Calculated properties

Calculations on CdGeTe4Tl2 (I-42m) (start: r²SCAN) with G0W0@r2SCAN yield a least direct gap by G0W0 from r2SCAN of 1.29 eV and an excess of the least direct gap over the band gap by G0W0 from r2SCAN of 0.06 eV.
With AMSET without the carriers' screening of phonons (r2SCAN's bands fitted to HSE06's, with spin-orbit coupling), we obtain for Bi4CaO9 (P2/c) a share of polar phonons in the pure crystal's scattering of electrons at 900 K of 98 %, a ratio of the best axis's peak power factor with electrons at 900 K by AMSET to the worst axis's at that doping of 1.7, a peak power factor with electrons at 900 K by AMSET along the best axis of 2.3 μW/(cm K²), a conductivity with 10¹⁹ electrons per cm³ at 900 K by AMSET of 2 S/cm and a mobility with 10¹⁹ electrons per cm³ at 900 K by AMSET of 1 cm²/(V s).
Calculations on Ag2Se2Sr (P-3m1) with DFT (r2SCAN) yield a volume of 24.8 Å³ per atom.
With r2SCAN+U, we obtain for B4NbNi11O20 (Pm) a computed band gap of 0.00 eV.
With r2SCAN+rVV10, we obtain for CuGeAsTe (Pca21) a volume of 23.9 Å³ per atom.
Calculations on AsInRh2 (P21) with r2SCAN+rVV10 yield a density of 10.22 g/cm³, an energy above competing phases of 106 meV/atom, a cohesive energy of 4.77 eV/atom and a states at Fermi level of 0.17 per eV per atom.
With DFT (r2SCAN), we obtain for LaO4Pd2 (I41/a) (remark: the magnetic order is undecided) a largest atomic moment of 0.13 μB, a magnetisation of 0.06 T, a size of the spin polarisation at Fermi level of 28 % and a lead of parallel spins over the best other order of 4 meV per magnetic atom.
Calculations on the (011) surface of AgAsSe (Pnma) with DFT (r2SCAN) yield a work function of 5.27 eV.